Within r²SCAN, the Al adatom on Al/Zr-terminated L12 Al3Zr(100) (ideal cut, lowest-energy termination) (remark: this method missed its lab check on pure metals' adatoms) is found to have a migration energy of 0.32 eV and an effective diffusion barrier, formation energy plus migration barrier, stoichiometric crystal at 300 °C of 1.43 eV.
Within r²SCAN, Si migration by the vacancy mechanism in NbN [P-6m2] (on N's site, paired with a vacancy of N) (remark: not checked against measurements; activation energies built on it missed their lab check) is found to have a migration energy in the (001) plane of 3.76 eV, an upper bound on the migration barrier for three-dimensional diffusion of 5.88 eV and a maximum saddle-point energy of the dopant-moving jumps, with the lowest dopant–vacancy pair as zero of 2.29 eV.
diffusion of the interstitial H along the Σ13 (510)[001] symmetric tilt grain boundary in diamond-cubic Si (q = 0) was studied in PBEsol (remark: not checked against measurements), where its [001] migration barrier equals 0.54 eV, its [1-50] migration barrier equals 0.38 eV, its lowest-direction migration energy relative to bulk equals 0.15 eV and its migration barrier in the easiest direction minus the bulk's, plus the segregation energy equals -0.40 eV.
diffusion of the Al vacancy along the Σ7 (321)[-111] symmetric tilt grain boundary in CsCl-type NiAl was studied in RPBE (remark: not checked against measurements), where its [-111] migration barrier equals 1.22 eV, its [1-45] migration barrier equals 1.22 eV, its lowest-direction migration energy relative to bulk equals -0.43 eV and its migration barrier in the easiest direction minus the bulk's, plus the segregation energy equals -0.86 eV.
Cu hopping between interstitial positions in tetragonal N3 Nb4 [No. 139] was studied in PBEsol on r²SCAN geometries (remark: not checked against measurements; a lower path may be missing), where its migration energy in the (001) plane equals 3.89 eV, its upper bound on the migration barrier for three-dimensional diffusion equals 5.47 eV and its E_sol of Cu at the highest saddle point (μ_Cu = E_bulk) equals 6.63 eV.
Within r²SCAN, an adatom of silicon on the Si-terminated (210) facet of RuSi in the CsCl structure (unreconstructed surface, lowest-energy termination) (remark: this method missed its lab check on pure metals' adatoms; this ideal face wouldn't be stable in equilibrium) is found to have an energy barrier to migration parallel to [001] of 0.71 eV and a hopping barrier across [001] of 1.30 eV.
Within r²SCAN, vacancy-mediated migration of Co in hexagonal Mo1 P1 [No. 187] (on the Mo sublattice, in a pair with one Mo vacancy) (remark: not checked against measurements; activation energies built on it missed their lab check) is found to have a migration energy in the (001) plane of 3.79 eV, an upper bound on the migration barrier for three-dimensional diffusion of 4.92 eV and a maximum saddle-point energy of the dopant-moving jumps, with the lowest dopant–vacancy pair as zero of 1.20 eV.
Ni_i in trigonal Al3 Ni2 [No. 164] was studied in PBEsol (remark: the same calculation in r2SCAN missed its lab check on diffusion in compounds; a lower path may exist), where its migration energy Em (∥ c) equals 4.97 eV and its Ea of diffusion along [001], formation energy included, stoichiometric material at 300 °C equals 5.50 eV.
Within r²SCAN, Fe hopping between interstitial positions in monoclinic HfO2 [No. 14] (path: the lowest for long-range travel, charge +3) (remark: a change of spin could lower the barrier; not checked against measurements) is found to have a migration energy of 3.42 eV.
H hopping between interstitial positions in rutile GeO2 (path: the lowest for long-range travel along one line, charge +1) was studied in PBEsol (remark: not checked against measurements), where its migration energy equals 0.58 eV, its activation volume for migration (positive when the barrier increases with pressure) equals -0.1 Å³, its ∂Em/∂ε_biax in the (001) plane, tensile strain positive equals -8 meV/%, its (∂Em/∂ε)_min over orientations, uniaxial stress along [100], tension positive equals -14 meV/% and its max. dE_m/dε over orientations (uniaxial stress ∥ [100], tensile ε > 0) equals 10 meV/%.
Within RPBE on r²SCAN geometries, Hf vacancy hopping in cubic Hf1 N1 [No. 225] (host-atom diffusion) (remark: not checked against measurements; activation energies built on it missed their lab check) is found to have a barrier to long-range 3D migration of 4.42 eV.
Within RPBE on r²SCAN geometries, Ti vacancy hopping in orthorhombic Si2 Ti1 [No. 70] (self-diffusion, lattice parameters ordered a < b < c) (remark: not checked against measurements; an upper bound; activation energies built on it missed their lab check) is found to have a migration barrier Em (∥ [011]) of 3.57 eV and an upper bound on the migration barrier for three-dimensional diffusion of 4.34 eV.